Computed values

* ZnHfO3 (R3c): SevenNet-l3i5 (machine-learned potential) GH 72.43 GPa, Young's modulus (Voigt–Reuss–Hill average) 186.6 GPa, stiffness matrix element C11 267.4 GPa, stiffness matrix element C12 111.5 GPa, stiffness matrix element C13 92.79 GPa, stiffness matrix element C33 205.2 GPa
* KNa2P (Pmmn, #59): PBEsol GH 10.78 GPa, Young's modulus (Voigt–Reuss–Hill average) 26.80 GPa, Poisson's ratio from the Hill-averaged bulk and shear moduli 0.243, vL (polycrystal) 4.260 km/s, transverse acoustic velocity vT in polycrystalline form 2.483 km/s
* GaS (Pnnm, #58): PBEsol GH 24.66 GPa, Young's modulus (Voigt–Reuss–Hill average) 57.76 GPa, highest zone-center phonon frequency of the computed cell 385.4 cm⁻¹, Poisson's ratio from the Hill-averaged bulk and shear moduli 0.171, vL (polycrystal) 3.837 km/s, transverse acoustic velocity vT in polycrystalline form 2.417 km/s
* YScCu2O4 (P-3m1): PBEsol GH 38.25 GPa, Young's modulus (Voigt–Reuss–Hill average) 104.9 GPa, stiffness matrix element C11 193.8 GPa, stiffness matrix element C12 72.85 GPa, stiffness matrix element C13 102.8 GPa
* Ag7CuP4 (P-43m, #215): PET-MAD-S 1.6 (machine-learned potential) GH 24.31 GPa, Young's modulus (Voigt–Reuss–Hill average) 66.48 GPa, highest zone-center phonon frequency of the computed cell 274.1 cm⁻¹, energy relative to the composition-weighted average of Cu2P and Ag2P in their Fm-3m forms 23.55 meV per atom, Poisson's ratio from the Hill-averaged bulk and shear moduli 0.367, vL (polycrystal) 3.997 km/s
* Cu2STe (Cmc21, #36): PET-OMAD-S (machine-learned potential) GH 24.66 GPa, Young's modulus (Voigt–Reuss–Hill average) 65.03 GPa, Poisson's ratio from the Hill-averaged bulk and shear moduli 0.319, vL (polycrystal) 3.922 km/s, transverse acoustic velocity vT in polycrystalline form 2.024 km/s, θD^el 249.5 K
* KLuO2 (P63/mmc, #194): SevenNet-0 (machine-learned potential) GH 49.58 GPa, Young's modulus (Voigt–Reuss–Hill average) 125.7 GPa, stiffness matrix element C11 201.0 GPa, stiffness matrix element C12 65.29 GPa, stiffness matrix element C13 36.17 GPa, stiffness matrix element C33 150.5 GPa
* Pb3Se4Zn (P4/mmm, #123): GFN1-xTB (tight binding) GH 33.71 GPa, Young's modulus (Voigt–Reuss–Hill average) 88.43 GPa, stiffness matrix element C11 128.6 GPa, stiffness matrix element C12 93.19 GPa, stiffness matrix element C13 28.04 GPa, stiffness matrix element C33 152.4 GPa
* AlGa7Sb8 (R3m, #160): PET-OMAD-S (machine-learned potential) GH 26.17 GPa, Young's modulus (Voigt–Reuss–Hill average) 66.48 GPa, stiffness matrix element C11 88.55 GPa, stiffness matrix element C12 30.87 GPa, stiffness matrix element C13 25.03 GPa, stiffness matrix element C33 94.50 GPa
* CdPbSn2Te4 (C2/m, #12): PET-OMat-S (machine-learned potential) GH 13.98 GPa, Young's modulus (Voigt–Reuss–Hill average) 37.54 GPa, Poisson's ratio from the Hill-averaged bulk and shear moduli 0.343, vL (polycrystal) 2.929 km/s, transverse acoustic velocity vT in polycrystalline form 1.432 km/s, θD^el 150.1 K
* Al4N3P (Cm, #8): PBEsol GH 81.70 GPa, Young's modulus (Voigt–Reuss–Hill average) 208.1 GPa, Poisson's ratio from the Hill-averaged bulk and shear moduli 0.273, Vickers hardness predicted by an empirical model 12.34 GPa, vL (polycrystal) 9.342 km/s, transverse acoustic velocity vT in polycrystalline form 5.217 km/s
* Bi2Ca2O7 (C2/m, #12): PBEsol GH 21.32 GPa, Young's modulus (Voigt–Reuss–Hill average) 58.05 GPa, Poisson's ratio from the Hill-averaged bulk and shear moduli 0.361, vL (polycrystal) 4.301 km/s, transverse acoustic velocity vT in polycrystalline form 2.004 km/s
* Br6InNa2Sb (R3, #146): MACE-MPA-0 (machine-learned potential) GH 4.96 GPa, Young's modulus (Voigt–Reuss–Hill average) 13.44 GPa, stiffness matrix element C11 21.68 GPa, stiffness matrix element C12 12.81 GPa, stiffness matrix element C13 12.43 GPa, stiffness matrix element C33 20.36 GPa
* AgMgPtSc (F-43m, #216): PET-OMAD-S (machine-learned potential) GH 36.47 GPa, Young's modulus (Voigt–Reuss–Hill average) 98.23 GPa, stiffness matrix element C11 132.2 GPa, stiffness matrix element C12 94.18 GPa, stiffness matrix element C44 56.32 GPa, Poisson's ratio from the Hill-averaged bulk and shear moduli 0.347
* O6PbSnTi2 (P4mm, #99): MACE-MPA-0+D3(BJ) (machine-learned potential) GH 27.20 GPa, Young's modulus (Voigt–Reuss–Hill average) 71.03 GPa, stiffness matrix element C11 158.8 GPa, stiffness matrix element C12 71.89 GPa, stiffness matrix element C13 39.41 GPa, stiffness matrix element C33 48.64 GPa
* Al4As4InN (R3m, #160): PET-MAD-S 1.6 (machine-learned potential) GH 40.87 GPa, Young's modulus (Voigt–Reuss–Hill average) 103.9 GPa, stiffness matrix element C11 138.3 GPa, stiffness matrix element C12 46.10 GPa, stiffness matrix element C13 39.05 GPa, stiffness matrix element C33 155.7 GPa
* O3SiZn (Amm2, #38): MACE-MPA-0+D3(BJ) (machine-learned potential) GH 44.58 GPa, Young's modulus (Voigt–Reuss–Hill average) 117.0 GPa, Poisson's ratio from the Hill-averaged bulk and shear moduli 0.312, vL (polycrystal) 6.775 km/s, transverse acoustic velocity vT in polycrystalline form 3.542 km/s, θD^el 498.9 K
* Ca3O4Sr (P-43m, #215): MACE-MPA-0 (machine-learned potential) GH 23.60 GPa, Young's modulus (Voigt–Reuss–Hill average) 63.47 GPa, highest zone-center phonon frequency of the computed cell 416.2 cm⁻¹, energy relative to the composition-weighted average of CaO and SrO in their F-43m forms 10.26 meV per atom, Poisson's ratio from the Hill-averaged bulk and shear moduli 0.345, vL (polycrystal) 5.865 km/s
* Hf2NiS4 (Cm, #8): PBEsol GH 46.02 GPa, Young's modulus (Voigt–Reuss–Hill average) 116.2 GPa, highest zone-center phonon frequency of the computed cell 392.0 cm⁻¹, Poisson's ratio from the Hill-averaged bulk and shear moduli 0.263, vL (polycrystal) 4.502 km/s, transverse acoustic velocity vT in polycrystalline form 2.553 km/s
* AlIn2N5Y2 (R-3m, #166): PET-OMat-S (machine-learned potential) GH 75.02 GPa, Young's modulus (Voigt–Reuss–Hill average) 194.9 GPa, stiffness matrix element C11 280.2 GPa, stiffness matrix element C12 122.8 GPa, stiffness matrix element C13 82.18 GPa, stiffness matrix element C33 322.1 GPa
* In4GaAsSb4 (Imm2): PBEsol GH 22.74 GPa, Young's modulus (Voigt–Reuss–Hill average) 58.63 GPa, Poisson's ratio from the Hill-averaged bulk and shear moduli 0.289, Vickers hardness predicted by an empirical model 3.433 GPa, vL (polycrystal) 3.684 km/s, transverse acoustic velocity vT in polycrystalline form 2.006 km/s
* InIrO4 (I41md, #109): SevenNet-l3i5 (machine-learned potential) GH 54.26 GPa, Young's modulus (Voigt–Reuss–Hill average) 148.7 GPa, stiffness matrix element C11 338.3 GPa, stiffness matrix element C12 53.63 GPa, stiffness matrix element C13 151.5 GPa, stiffness matrix element C33 348.9 GPa
* GaOY3 (Pm-3m, #221): MACE-MPA-0 (machine-learned potential) GH 44.43 GPa, Young's modulus (Voigt–Reuss–Hill average) 112.5 GPa, stiffness matrix element C11 150.2 GPa, stiffness matrix element C12 45.31 GPa, stiffness matrix element C44 39.76 GPa, Poisson's ratio from the Hill-averaged bulk and shear moduli 0.266
* Al4InIr5 (P4/mmm, #123): PET-MAD-S 1.6 (machine-learned potential) GH 103.1 GPa, Young's modulus (Voigt–Reuss–Hill average) 263.2 GPa, stiffness matrix element C11 337.4 GPa, stiffness matrix element C12 109.3 GPa, stiffness matrix element C13 149.4 GPa, stiffness matrix element C33 280.2 GPa